Simulation summary

* Cu₄Ni₃Ru [Cmm2], +1.12% [010]/[100] shear strain: HSE06 hybrid DFT net magnetic moment μ 0.51 μB per atom